Computed values

1. orthorhombic CrO(SO4) (Pnma): r2SCAN+U field gradient Vzz (Cr) -10.2 ×10²¹ V/m², field gradient's asymmetry (Cr) 0.04, quadrupole coupling size (Cr) 37.1 MHz, highest NQR line (Cr) 18.5 MHz, field gradient Vzz (S) 1.22 ×10²¹ V/m², field gradient's asymmetry (S) 0.73
2. orthorhombic Fr2LiPS4 (Fddd): r2SCAN+rVV10 calculated band gap 3.1 eV
3. monoclinic Ca5YTe6 (C2/m): r2SCAN+rVV10 unscreened plasma energy of free electrons 2.59 eV, lowest plasmon 1.03 eV, width of clear window above plasmon 1.87 eV, sunlight absorbed by an opaque piece 75 %, daylight through a 10 nm film 87 %, width of hyperbolic range 0.00 eV
4. cubic Tl3(SeO4)F (P-43m): r2SCAN + spin-orbit coupling r2SCAN gap with the coupling 2.67 eV
5. monoclinic CsRb3Np2S6 (C2/m): r2SCAN+rVV10 shifted to the HSE06 gap refractive index at long wavelengths 2.13, electronic permittivity 4.55, refractive index at 589 nm 2.29, birefringence at long wavelengths 0.198, birefringence at 589 nm 0.303, onset of direct absorption at 1 per μm 2.30 eV
6. monoclinic Ca3RhSn3 (C2/m): DFT-r2SCAN states at the Fermi level per eV per atom of its element (Ca 3d) 0.30, states at the Fermi level per eV per atom of its element (Rh 4d) 0.65, states at the Fermi level per eV per atom of its element (Sn 5s) 0.025, states at the Fermi level per eV per atom of its element (Sn 5p) 0.42
7. MnFeIr4Ga2 (P4/mmm): DFT-r2SCAN permittivity at 633 nm (ε1) 11, permittivity at 633 nm (ε2) 22
8. orthorhombic Ag2O (Cmcm): DFT-r2SCAN electrons per atom (filled shells, Ag 4d) 9.8, band centre from the valence band top (filled shells, Ag 4d) -3.54 eV, electrons per atom (filled shells, O 2p) 5.1, band centre from the valence band top (filled shells, O 2p) -3.74 eV
9. CoPd4Pt5 (P4/mmm): DFT-r2SCAN absorption of a small sphere in water (400 to 700 nm) 12 μm²/μm³, absorption of a small sphere in water (700 to 1350 nm) 2.4 μm²/μm³
10. monoclinic BaAuSe3 (P2_1/m): r2SCAN+rVV10 plasma frequency 3.06 eV, rms Fermi velocity 10.3 ×10⁵ m/s, resistivity times mean free path 54.3 ×10⁻¹⁶ Ω m², lowest plasma frequency 0.20 eV, highest plasma frequency 5.29 eV, resistivity times mean free path along best axis 18.2 ×10⁻¹⁶ Ω m²
11. orthorhombic KB3N2H12 (Cmcm): DFT-r2SCAN hole mass (along a) 1.2 m_e, hole mass (along b) 1.5 m_e
12. triclinic C16H14N4O2S (P-1): r2SCAN+rVV10 distance to the next valence band 0.29 eV
13. monoclinic Ba4LaIr3O12 (C2/m): DFT-r2SCAN elastic constant (C44) 26.8 GPa, elastic constant (C55) 35.2 GPa, elastic constant (C66) 33.7 GPa, elastic constant (C15) 19.8 GPa, elastic constant (C25) -0.9 GPa, elastic constant (C35) -8.9 GPa
14. orthorhombic Er3B5O12 (Pmna): DFT-r2SCAN mean electron effective mass 1.60 electron masses
15. CaAuGa2 (Cmcm): DFT-r2SCAN electrons per atom (filled shells, Au 5d) 9.6, band centre from the Fermi level (filled shells, Au 5d) -5.18 eV, electrons per atom (filled shells, Ga 4s) 1.3, band centre from the Fermi level (filled shells, Ga 4s) -6.43 eV, electrons per atom (filled shells, Ga 4p) 2.5, band centre from the Fermi level (filled shells, Ga 4p) -2.99 eV
16. tetragonal Ni2RuAl3 (P4/mmm): DFT-r2SCAN elastic constant (C11) 285 GPa, elastic constant (C12) 149 GPa, elastic constant (C13) 120 GPa, elastic constant (C33) 343 GPa, elastic constant (C44) 121 GPa, elastic constant (C66) 136 GPa
17. tetragonal Hf2RhGe2 (P4/mbm): DFT-r2SCAN reflectance (450 nm) 50 %, reflectance (550 nm) 47 %, reflectance (633 nm) 49 %, reflectance (650 nm) 50 %
18. rhombohedral ZrNi4Al3 (R-3m): DFT-r2SCAN calculated band gap 0.0 eV
19. triclinic NiNb2O6 (P1): r2SCAN+U shifted to the HSE06 gap onset of direct absorption at 1 per μm 3.74 eV, calculated onset above band gap 0.52 eV, onset of direct absorption at 10 per μm 4.13 eV, direct absorption at 589 nm 0.00 per μm, efficiency of an ideal solar cell 0.5 μm thick by direct absorption 0.5 %
20. hexagonal Ca2CuAuP2 (P-6m2): DFT-r2SCAN field gradient Vzz (Ca) -0.28 ×10²¹ V/m², field gradient's asymmetry (Ca) 0.00, quadrupole coupling size (Ca) 0.273 MHz, highest NQR line (Ca) 0.058 MHz, field gradient Vzz (Cu) 9.35 ×10²¹ V/m², field gradient's asymmetry (Cu) 0.00
21. monoclinic YPSe (P2_1/m): DFT-r2SCAN (remark: metallic, and in good metals electrons carry most of the heat) bulk over shear modulus 1.53, longitudinal sound speed 5.42 km/s, transverse sound speed 3.20 km/s, mean sound speed 3.55 km/s, Debye temperature 381 K, minimum lattice thermal conductivity 0.86 W/(m K)
22. monoclinic RbBe2F5 (C2): DFT-r2SCAN formation energy -3.4 eV per atom
23. monoclinic K2PuI4Br2 (C2/m): r2SCAN+rVV10 sizes of spin moments (with spin-orbit coupling, Pu) 3.93 μB
24. orthorhombic BiSc2TeO8 (Cmmm): DFT-r2SCAN states at Fermi level with spin-orbit coupling 0.10 per eV per atom
25. monoclinic Ba3In4Sn2 (C2/m): DFT-r2SCAN reflectance (450 nm) 46 %, reflectance (550 nm) 45 %, reflectance (633 nm) 47 %, reflectance (650 nm) 47 %
26. orthorhombic Y3AlSe6 (Cmc2_1): r2SCAN+rVV10 nearest neighbours (Al–Se) 2.38 Å, nearest neighbours (Y–Se) 2.79 Å
27. monoclinic AgCdAsTe3 (Cc): r2SCAN+rVV10 energy above hull 31 meV/atom, cohesive energy 2.68 eV/atom, density 6.38 g/cm³, formation energy with spin-orbit coupling -0.159 eV/atom
28. CsBF4 (Pnma): DFT-r2SCAN gap slope with pressure 245 meV/GPa, calculated gap slope with log volume -3.97 eV, calculated least direct gap slope with log volume -4.40 eV, hydrostatic bulk modulus 16.2 GPa
29. rhombohedral ZrNb6Cl18 (R-3): r2SCAN+rVV10 electron density of states mass 7.2 m_e, effective density of conduction states at 300 K 4.8e+20 per cm³, distance to the next conduction band 0.00 eV, hole mass 10 m_e, hole density of states mass 5.7 m_e, effective density of valence states at 300 K 3.4e+20 per cm³
30. monoclinic BaScTe3 (C2/m): r2SCAN+rVV10 shifted to the HSE06 gap calculated onset above band gap 0.30 eV, onset of direct absorption at 10 per μm 1.94 eV, direct absorption at 589 nm 17 per μm, efficiency of an ideal solar cell 0.5 μm thick by direct absorption 22.2 %
31. Li2MnHf2Se6 (C2/m): DFT-r2SCAN formation energy -1.4 eV per atom
32. C3H5ClN2O (P21/c): r2SCAN+rVV10 formation energy -0.2 eV per atom